{"formula": "freestanding (001)-oriented ZrO2 thin film 6 cation layers thick, cut from the ferroelectric orthorhombic Pca2_1 phase", "case": "polar axis c, 1×2 cell, with 2 × (OH⁻ added on the positive face and H⁺ added on the negative face), doped with 1 La for Zr and 1 F for O per 53 Å² cell, dopants in the outermost cation layer at the polarization's negative face", "xc": "r²SCAN+rVV10", "remark": "not checked against measurements", "E_sol(La), hexagonal La2O3 and HF consumed, monoclinic ZrO2 and H2O released [eV per La]": -2.675}
{"formula": "freestanding (111)-oriented HfO2 thin film 6 cation layers thick, cut from the ferroelectric orthorhombic Pca2_1 phase", "case": "polar axis c, 1×2 cell, with 2 × (OH⁻ added on the positive face and H⁺ added on the negative face), doped with 2 La for Hf and 1 O vacancy per 90 Å² cell, dopants in the outermost cation layer at the polarization's negative face", "xc": "r²SCAN on r²SCAN+rVV10 geometries", "remark": "not checked against measurements; includes a lasting rearrangement of the host", "La doping energy ΔE with uptake of La2O3 (hexagonal) and release of HfO2 (monoclinic) [eV per La]": -1.048}